DFT results

Calculations on CdZnO2 (space group I-42d) with PET-OMat-S (machine-learned potential) yield a volume per atom of 14.5 Å³/atom.
With r²SCAN+D4, we obtain for Na2Bi2O2SSe (space group P4mm) a volume per atom of 19.0 Å³/atom.
With PBEsol, we obtain for Ba2BiBr (space group C2/m) a volume per atom of 41.3 Å³/atom.
With PET-MAD-S 1.6 (machine-learned potential), we obtain for SiGe7 (space group P-4m2) (at p = 2 GPa) a volume per atom of 21.9 Å³/atom.
With r2SCAN, we obtain for CdHg2ZnTe4 (space group Pmm2) a volume per atom of 33.6 Å³/atom.
Calculations on CdAlSbSe (space group R3m) with HSE06 yield a volume per atom of 29.0 Å³/atom.
With PBEsol, we obtain for Ti4Si3C (space group Pm-3m) a volume per atom of 14.5 Å³/atom.
Calculations on Al4TeSeS2 (space group R3m) (at p = 2 GPa) with vdW-DF3-opt2 yield a volume per atom of 23.5 Å³/atom.
With SevenNet-l3i5 (machine-learned potential), we obtain for Ti2FeIr2PdAl2 (space group P-4m2) ((001)-plane biaxial strain: +1%) a volume per atom of 14.2 Å³/atom.
With LDA, we obtain for MgZnO2 (space group P4/mmm) a volume per atom of 9.2 Å³/atom.
With BEEF-vdW, we obtain for TaNbWC3 (space group Fmm2) a volume per atom of 11.0 Å³/atom.
With HSEsol, we obtain for BaCa4Cd (space group P4/mmm) ((001)-plane biaxial strain: -3%) a volume per atom of 40.2 Å³/atom.
Calculations on NbCu3 (space group P63/mmc) with r2SCAN yield a volume per atom of 13.3 Å³/atom.
With SevenNet-0 (machine-learned potential), we obtain for Sr2Al3Ge (space group P-6m2) a volume per atom of 27.2 Å³/atom.
Calculations on GaBr2I (space group P-1) (at p = 2 GPa) with LDA yield a volume per atom of 28.5 Å³/atom.
Calculations on Re2NiSn3 (space group Cmmm) with optPBE-vdW yield a volume per atom of 20.0 Å³/atom.